Simulation summary

With HSE03, we obtain for TiTa2Mo5 (space group I4/mmm, tetragonal) an average DOS within approximately ±0.4 eV of the Fermi level of 0.740 states/eV per atom. With PBEsol+DMFT, we obtain for a (110)-oriented film of TiNiGe (about 8 Å thick (on the ordered crystal's own axes), with Si for the outermost Ge) a calculated electronic band gap of 0.0 eV. With EAM (force field), we obtain for Co4Pt5Ni4 (space group I4/m, tetragonal) a V/N of 12 Å³ per atom. Calculations on the point defect Fe_{Pb} in β-lead(IV) oxide (1 in 8) with HSE12s yield a calculated occupied-unoccupied gap of 0.160 eV, a net spin magnetic moment per cell of 4 μ_B and a maximum local spin moment of 3.873 μ_B. With GGA-PBEsol, we obtain for the point defect Zn_{Au} in Sc4Ir2Au (space group R-3m, rhombohedral) (1 in 4) an average DOS within approximately ±0.4 eV of the Fermi level of 0.615 states/eV per atom. With GGA-PBEsol, we obtain for the point defect Ni_{Zn} in ZrTiZn4 (space group F-43m, cubic) (1 in 16) an energy of substitution of -0.2 eV. Calculations on Ge3As2P (space group C2/m) with rVV10 (remark: without LO-TO splitting) yield an ω_max(Γ) of 334 cm^-1. With GGA-PBEsol, we obtain for NaLiReI6 (space group P312, trigonal) (remark: not the ground state) a maximum local spin moment of 2.512 μ_B.